Calculations on the reaction Nb-O + HF → Nb-F + H-O of one molecule with one Nb-O bond in non-crystalline Nb2O5 (for one 1.9 Å Nb–O linkage taken as typical, its target Nb having 6 bonds to O and its leaving O bridging 3 Nb at 106° and 131° to the linkage, with the molecule at the site before reaction) with r2SCAN+rVV10 (remark: a learned potential made the glass; other bonds change too) yield a net Bader charge of the niobium atom under attack of 2.82 e, an AIM charge on the departing oxygen atom of -1.24 e, a Bader charge of the fluorine from the molecule of -0.80 e and a partial charge (Bader) on the transferred H of 0.76 e.